Computed values

We ran rev-vdW-DF2 on hexagonal ordered W0.5Mo0.5Te2 in P-6m2, No. 187 and found that its electron effective mass m* is 0.46 m_e.
When rhombohedral In2AlGaO6 in R3, No. 146 is calculated with PBE0@PBE, the computed direct band gap is 4.245 eV.
We ran DFT (PBEsol) on trigonal CdHgZnTe3 in P3m1, No. 156 and found that its C44 is 13.63 GPa, its Poisson's ratio νH in the Hill approximation is 0.341, its isotropic aggregate VP is 3.124 km/s, its isotropic aggregate VS is 1.536 km/s and its Debye temperature from elastic constants is 161.3 K.
When orthorhombic KMnTiO4 in Pmc2_1, No. 26 is calculated with DFT (r2SCAN), the net magnetization is 0.6 Bohr magnetons per atom.